{"compound": "substrate-free Hf0.5Zr0.5O2 film 8 cation layers thick, cut parallel to the (210) plane of the antipolar Pbca crystal", "system": "Miller indices referred to a 10.0 × 5.2 × 5.1 Å cell, alternating Hf and Zr planes, 3 H2O adsorbed per 73 Å² cell on each surface", "method": "r2SCAN+rVV10", "remark": "not checked against measurements; sensitive to the arrangement of H", "average Bader charge on the cations of cation plane 7, counting from the surface of higher vacuum energy [e]": 2.68, "average Bader charge on the cations of cation plane 8, counting from the surface of higher vacuum energy [e]": 2.65}